When CoMnNa<sub>2</sub>As<sub>2</sub> (space group P-4m2) is calculated with GGA-PBEsol (remark: doubtful), the average volume per atom is 17.6 A^3/atom.
When CoIr (space group R-3m) is calculated with GGA-PBEsol, the net spin moment is 0.00 μB/atom.
When MgCd2S3 (space group P63mc) (+1% biaxial strain in the (10-10) plane) is calculated with GGA-PBE, the average volume per atom is 25.3 A^3/atom.
We ran HSE on a sheet of H<sub>3</sub>OF and found that its ionization potential is 10.40 eV.
When TaNbW2Mo2 (space group Amm2) (+0.8% biaxial strain in the (100) plane) is calculated with GGA-PBEsol, the average volume per atom is 16.3 A^3/atom.
We ran GGA-PBE on TiSi<sub>4</sub>C<sub>5</sub> (space group R3m) and found that its unit-cell parameter a is 3.130 Å, its lattice constant c is 38.95 Å, its crystallographic density D<sub>x</sub> is 3.320 g/cc, its mean nearest-neighbor separation is 1.911 Å, its minimum first-shell coordination distance d<sub>min</sub> of Ti is 1.991 Å and its longest Ti–X distance (X = first-shell neighbor) is 2.078 Å.
When HfTiV2O8 (space group Pm) (-1% biaxial strain in the (001) plane) is calculated with GGA-PBEsol, the average volume per atom is 16.5 A^3/atom.
We ran PET-MAD-S 1.6 (machine-learned potential) on vacancy-ordered double perovskite WRb<sub>2</sub>Cl<sub>6</sub> and found that its G<sub>Hill</sub> is 5.70 GPa, its polycrystalline Young's modulus (Hill) is 15.13 GPa, its elastic stiffness coefficient c<sub>11</sub> is 18.34 GPa, its elastic stiffness coefficient c<sub>12</sub> is 12.84 GPa, its elastic stiffness coefficient c<sub>44</sub> is 9.24 GPa and its Poisson's ratio from the Hill-averaged bulk and shear moduli is 0.328.